Simulation summary

With r2SCAN, we obtain for SrCu2Zn5 [Immm] a density of electronic states at εF of 0.41 per eV per atom.
Calculations on Sc3Pd2PtGa3 [P-62m] with r2SCAN yield an average volume per atom of 17.2 Å³/atom.
Calculations on Ba5Ru3O12 [Pnma] with r2SCAN shifted to the HSE06 gap yield a n(0) of 2.26, a high-frequency dielectric constant ε∞ of 5.12, a refractive index at a wavelength of 589 nm of 2.43, a long-wavelength refractive-index anisotropy of 0.249, a double refraction for 589 nm light of 0.387 and a direct absorption onset at α = 1 μm⁻¹ of 1.96 eV.
Calculations on SrAg8Al4 [I4/mmm] with r2SCAN yield a Sr-4d N(EF) per eV per Sr atom of 0.57, an Ag-4d N(EF) per eV per Ag atom of 0.046 and an Al-3p N(EF) per eV per Al atom of 0.35.
Calculations on Zn3Ga [I4/mmm] with r2SCAN yield an interband ε2 at 3 eV of 9.8 and an interband ε2 at 5 eV of 1.5.
Calculations on AgZn4Al [F-43m] with r2SCAN yield a reflectivity (450 nm) of 80 %, a reflectivity (550 nm) of 80 %, a reflectivity (633 nm) of 77 % and a reflectivity (650 nm) of 77 %.
With r2SCAN, we obtain for Co6NiRh [P-6m2] a magnetization of 1.61 T and a Fermi-level spin polarization of -68 %.
With r2SCAN, we obtain for Hf3Zr3GaBi2 [P-62m] a reflectivity (450 nm) of 41 %, a reflectivity (550 nm) of 50 %, a reflectivity (633 nm) of 57 % and a reflectivity (650 nm) of 56 %.
With r2SCAN, we obtain for Ti8CrSb2 [Immm] an electronic density of states N(EF) with SO coupling of 0.66 per eV per atom.
Calculations on Sm4Si2O7S3 [I41/amd] with r2SCAN shifted to the HSE06 gap yield a n(0) of 2.17, a high-frequency dielectric constant ε∞ of 4.70, a refractive index at a wavelength of 589 nm of 2.24, a long-wavelength refractive-index anisotropy of 0.002, a double refraction for 589 nm light of 0.000 and a Vd of 22.
Calculations on olivine lithium iron arsenate [Pnma] with r2SCAN+U yield a lithium electric field gradient (Vzz) of 0.109 ×10²¹ V/m², a Li quadrupolar asymmetry parameter ηQ of 0.48, an abs(CQ) for Li of 0.105 MHz, a highest zero-field quadrupole resonance frequency of the Li nuclei of 0.055 MHz, an iron electric field gradient (Vzz) of 17.1 ×10²¹ V/m² and a Fe quadrupolar asymmetry parameter ηQ of 0.46.
Calculations on Ba2AgGa4Sn3 [P-4m2] with r2SCAN yield a barium electric field gradient (Vzz) of -2.44 ×10²¹ V/m², a Ba quadrupolar asymmetry parameter ηQ of 0.32, an abs(CQ) for Ba of 13.9 MHz, a highest zero-field quadrupole resonance frequency of the Ba nuclei of 7.08 MHz, a silver electric field gradient (Vzz) of -4.74 ×10²¹ V/m² and an Ag quadrupolar asymmetry parameter ηQ of 0.00.
Calculations on Bi3O3S [R-3] with r2SCAN yield a shear modulus of elasticity of 25.5 GPa, a modulus of elasticity of 59.5 GPa, a Poisson's ratio ν of 0.17, a mass density of 8.31 g cm⁻³, a bulk modulus B of 29.2 GPa and a universal anisotropy factor AU of 0.71.
With r2SCAN+rVV10, we obtain for RbDyZnTe3 [Cmcm] an abs(CQ) for Zn of 7.95 MHz and a highest zero-field quadrupole resonance frequency of the Zn nuclei of 2.25 MHz.
Calculations on IrAuIn4 [P4/mmm] with r2SCAN yield a formation enthalpy of -0.32 eV/atom.
Calculations on KPuP2S7 [P2_1/c] with r2SCAN yield an E_above_hull of 0.0 meV per atom, an atomisation energy per atom of 3.88 eV/atom, a mass density of 3.45 g cm⁻³ and a formation enthalpy with spin-orbit coupling of -1.004 eV/atom.
With r2SCAN, we obtain for barium iridate [C2/c] an interband ε2 at 3 eV of 3.6 and an interband ε2 at 5 eV of 3.6.
Calculations on C10H12I2N2 [P-1] with r2SCAN+rVV10 yield an I 5p orbital occupancy per atom of 5.7 and an I 5p-band center vs. VBM (occupied states) of -0.66 eV.
Calculations on Ba2AuTe3 [Cmcm] with r2SCAN+rVV10 yield an interband ε2 at 0.5 eV of 20, an interband ε2 at 0.75 eV of 16, an interband ε2 at 1 eV of 12, an interband ε2 at 1.25 eV of 5.2, an interband ε2 at 1.5 eV of 1.6 and an interband ε2 at 2 eV of 1.5.
Calculations on NbV6Sn6 [P6/mmm] with r2SCAN yield an abs(CQ) for V of 7.82 MHz and a highest zero-field quadrupole resonance frequency of the V nuclei of 1.60 MHz.
Calculations on zirconium cobalt hydride [Cmcm] with r2SCAN yield an avg. Bader vol. (Zr) of 12.4 Å^3, an avg. Bader vol. (Co) of 12.4 Å^3 and an avg. Bader vol. (H) of 5.0 Å^3.
With r2SCAN, we obtain for SrScCu2 [P4/mmm] a worst-axis ρ0λ of 14.7 ×10⁻¹⁶ Ω m².
With r2SCAN, we obtain for Sc6P3SeS2 [C2/m] an avg. Bader vol. (Sc) of 10.7 Å^3, an avg. Bader vol. (P) of 26.8 Å^3, an avg. Bader vol. (Se) of 28.1 Å^3 and an avg. Bader vol. (S) of 26.0 Å^3.
Calculations on Ba2AgO3 [Immm] with r2SCAN yield an elastic stiffness C11 of 115 GPa, an elastic stiffness C12 of 43.2 GPa, an elastic stiffness C13 of 52.7 GPa, an elastic stiffness C22 of 174 GPa, an elastic stiffness C23 of 70.7 GPa and an elastic stiffness C33 of 176 GPa.
With r2SCAN, we obtain for AgPd(CO3)2 [P-1] an E_above_hull of 34 meV per atom, an atomisation energy per atom of 4.89 eV/atom and a mass density of 4.93 g cm⁻³.
Calculations on Cd2As2PI [C2/c] with r2SCAN+rVV10 yield a formation enthalpy of -0.29 eV/atom.
Calculations on Ba2AlSb2 [Ibam] with r2SCAN+rVV10 yield an avg. Bader vol. (Ba) of 31.5 Å^3, an avg. Bader vol. (Al) of 13.6 Å^3 and an avg. Bader vol. (Sb) of 52.1 Å^3.
Calculations on La3Rh2Au2Ge4 [Immm] with r2SCAN yield a density of electronic states at εF of 0.55 per eV per atom.
With r2SCAN, we obtain for PuIn [P4/mmm] a formation enthalpy of -0.43 eV/atom.
With r2SCAN, we obtain for BaSrAgGe3 [Fmmm] an abs(CQ) for Sr of 1.82 MHz, a highest zero-field quadrupole resonance frequency of the Sr nuclei of 0.298 MHz, a silver electric field gradient (Vzz) of 13.1 ×10²¹ V/m² and an Ag quadrupolar asymmetry parameter ηQ of 0.14.
With r2SCAN, we obtain for Y3Pd12Bi [P4/mmm] a Bi 6p orbital occupancy per atom of 2.9 and a normalized first moment of the occupied Bi 6p projected density of states about EF of -4.67 eV.
With r2SCAN, we obtain for Y2AuGa8 [P4/mmm] a minimum gold–gallium bond distance d_min of 2.63 Å, a shortest Ga–Ga bond length of 2.91 Å and a minimum yttrium–gallium bond distance d_min of 2.98 Å.